In$_{0.4375}$Al$_{0.1875}$Ga$_{0.375}$As$_{0.625}$P$_{0.375}$/AlAs interface, (001) orientation, at the in-plane lattice constant of GaAs by HSE06 + spin-orbit coupling -> conduction-band offset (AlAs minus In$_{0.4375}$Al$_{0.1875}$Ga$_{0.375}$As$_{0.625}$P$_{0.375}$) 0.099 eV, valence-band offset (In$_{0.4375}$Al$_{0.1875}$Ga$_{0.375}$As$_{0.625}$P$_{0.375}$ minus AlAs) 0.396 eV, calculated band gap of In$_{0.4375}$Al$_{0.1875}$Ga$_{0.375}$As$_{0.625}$P$_{0.375}$ 1.477 eV, calculated band gap of AlAs 1.971 eV
tetragonal ZrO$_{2}$(100) grown on orthorhombic GeS(001) by r2SCAN+rVV10 -> separation work 1.04 J/m2, smallest cross-interface atomic separation 1.87 Å, interfacial dipole shift -0.60 eV
tetragonal Si$_{3}$Ge(112) [diamond structure (110)]/tetragonal CuGaSe$_{2}$(110) interface by r2SCAN+rVV10 with HSE06 band edges (remark: not checked against measurements) -> valence-band offset (Si$_{3}$Ge minus CuGaSe$_{2}$) 0.49 eV, conduction-band offset (Si$_{3}$Ge minus CuGaSe$_{2}$) -0.05 eV
substitutional O on the As site at the In$_{0.25}$Ga$_{0.75}$As/GaAs(001) interface, 1.56×10¹⁴ per cm² by r2SCAN -> energy at the As site in bulk GaAs relative to the main interface site 0.32 eV, energy with respect to the principal interfacial site when replacing As in the eighth atomic plane of GaAs 0.32 eV, total energy with the impurity replacing As in the fourth atomic layer of GaAs minus that with it at the main interface site 0.29 eV, energy at the As site in the second atomic layer of GaAs relative to the main interface site 0.26 eV, ΔE vs. main interface site (As site, In$_{0.25}$Ga$_{0.75}$As atomic layer 1) 0.00 eV, energy at the As site in bulk In$_{0.25}$Ga$_{0.75}$As relative to the main interface site -0.05 eV
orthorhombic TiGe$_{2}$(111) grown on δ-UO$_{3}$(110) by r2SCAN+rVV10 (remark: this method failed a lab check: work of separation) -> separation work 0.82 J/m2
ErS deposited on Si(100) by r2SCAN with HSE06 band edges (remark: this method failed its lab check; 4f levels left out) -> n-type barrier height 0.72 eV, p-type barrier height 0.39 eV
B in place of Si at the interface of NiSi2(111) on Si(111), type A, 0.49×10¹⁴ per cm² by r2SCAN (remark: the Fermi level reaches a band edge; an idealized interface; this method failed its lab check) -> ΔΦ$_{Bn}$ (doped − undoped) 0.16 eV
tetragonal InGaSb$_{2}$(100) [zincblende (110)]/tetragonal NiF$_{2}$(100) interface by r2SCAN+rVV10 with HSE06 band edges -> valence-band offset (InGaSb$_{2}$ minus NiF$_{2}$) 3.88 eV, conduction-band offset (InGaSb$_{2}$ minus NiF$_{2}$) -2.00 eV